Computed values

1. δ-ZnCl₂ cut to expose its (100) plane, top Zn atom (originally bonded to 4 Cl) carrying 2 Me2amd (the surface has 2 Cl fewer; Me2amd = N,N'-dimethylacetamidinate), 1.82 nm² supercell: r²SCAN+rVV10 (remark: a state may be metastable) q_Bader(Zn) 1.22 e, sum of the Bader charges of the ligands -1.03 e, Zn atom outward displacement 0.56 Å, minimum Zn-surface bond length 2.35 Å, number of surface bonds retained by the Zn atom 2
2. ZnF₂(110), top Zn atom (originally bonded to 5 F) carrying 1 OiPr (the surface has 1 F fewer), 1.65 nm² supercell: r²SCAN+rVV10 q_Bader(Zn) 1.47 e, sum of the Bader charges of the ligands -0.54 e, Zn atom outward displacement 0.02 Å, minimum Zn-surface bond length 1.97 Å, number of surface bonds retained by the Zn atom 4